According to r2SCAN+rVV10, monoclinic CdH₂Cl₂ in C2/m has a Cd 4d electron count per atom (filled states) of 10, an occupied Cd 4d band centre relative to the VBM of -6.26 eV, a H 1s electron count per atom (filled states) of 1.0, an occupied H 1s band centre relative to the VBM of -2.68 eV, a Cl 3p electron count per atom (filled states) of 5.6 and an occupied Cl 3p band centre relative to the VBM of -1.24 eV.

At the r2SCAN+U level, monoclinic NpTi₂O₆ in C2/m shows an O 2p electron count per atom (filled states) of 4.8 and an occupied O 2p band centre relative to the VBM of -3.39 eV.

At the r2SCAN level, Sc3Pd2PtIn3 in P-62m shows an In 5s electron count per atom (filled states) of 1.2, a mean energy of the filled indium 5s states measured from the Fermi level of -5.94 eV, an In 5p electron count per atom (filled states) of 2.4 and a mean energy of the filled indium 5p states measured from the Fermi level of -2.66 eV.

At the r2SCAN level, orthorhombic Pt₂Cu in Pnma shows a Pt 5d electron count per atom (filled states) of 9.0, a mean energy of the filled platinum 5d states measured from the Fermi level of -3.42 eV, a Cu 3d electron count per atom (filled states) of 9.8 and a mean energy of the filled copper 3d states measured from the Fermi level of -2.25 eV.

According to r2SCAN+rVV10, Tl2TiCl5F in I4mm has a Tl 6s electron count per atom (filled states) of 2.0, an occupied Tl 6s band centre relative to the VBM of -2.77 eV, a Tl 6p electron count per atom (filled states) of 0.5, an occupied Tl 6p band centre relative to the VBM of -2.37 eV, a Ti 3d electron count per atom (filled states) of 2.1 and an occupied Ti 3d band centre relative to the VBM of -3.20 eV.

At the r2SCAN level, monoclinic Ti₂VMo₆ in C2/m shows a Ti 3d electron count per atom (filled states) of 2.8, a mean energy of the filled titanium 3d states measured from the Fermi level of -1.61 eV, a V 3d electron count per atom (filled states) of 3.8, a mean energy of the filled vanadium 3d states measured from the Fermi level of -1.53 eV, a Mo 4d electron count per atom (filled states) of 5.3 and a mean energy of the filled molybdenum 4d states measured from the Fermi level of -2.31 eV.

According to r2SCAN, rhombohedral MgIn(BO₃)₂ in R3̄ has an O 2p electron count per atom (filled states) of 4.9 and a mean energy of the filled oxygen 2p states measured from the Fermi level of -2.71 eV.

According to r2SCAN+rVV10, monoclinic Pt₂TiS₆ in C2/m has a Pt 5d electron count per atom (filled states) of 8.2, an occupied Pt 5d band centre relative to the VBM of -4.29 eV, a Ti 3d electron count per atom (filled states) of 2.5, an occupied Ti 3d band centre relative to the VBM of -3.13 eV, a S 3p electron count per atom (filled states) of 4.4 and an occupied S 3p band centre relative to the VBM of -3.21 eV.

According to r2SCAN, tetragonal Ce₂OsRhAs₂O₂ in P4̄m2 has a Ce 5d electron count per atom (filled states) of 1.4, a mean energy of the filled cerium 5d states measured from the Fermi level of -4.67 eV, a Ce 4f electron count per atom (filled states) of 1.1, a mean energy of the filled cerium 4f states measured from the Fermi level of -1.03 eV, an Os 5d electron count per atom (filled states) of 7.0 and a mean energy of the filled osmium 5d states measured from the Fermi level of -3.03 eV.

At the r2SCAN+rVV10 level, trigonal WMoSeS₃ in P3m1 shows a W 5d electron count per atom (filled states) of 4.9, a Mo 4d electron count per atom (filled states) of 5.2, an occupied Mo 4d band centre relative to the VBM of -3.37 eV, a Se 4p electron count per atom (filled states) of 4.2, an occupied Se 4p band centre relative to the VBM of -3.43 eV and a S 3p electron count per atom (filled states) of 4.3.

According to r2SCAN, Sr2LaSbO6 in Fm-3m has a La 5d electron count per atom (filled states) of 1.4, an occupied La 5d band centre relative to the VBM of -2.37 eV, a La 4f electron count per atom (filled states) of 0.3, an occupied La 4f band centre relative to the VBM of -1.33 eV, a Sb 5s electron count per atom (filled states) of 0.7 and an occupied Sb 5s band centre relative to the VBM of -6.82 eV.

At the r2SCAN level, monoclinic BaPd₂SnSb in P2₁/m shows a Sn 5p electron count per atom (filled states) of 2.9, a mean energy of the filled tin 5p states measured from the Fermi level of -2.64 eV, a Sb 5s electron count per atom (filled states) of 1.7, a mean energy of the filled antimony 5s states measured from the Fermi level of -9.58 eV, a Sb 5p electron count per atom (filled states) of 3.8 and a mean energy of the filled antimony 5p states measured from the Fermi level of -2.96 eV.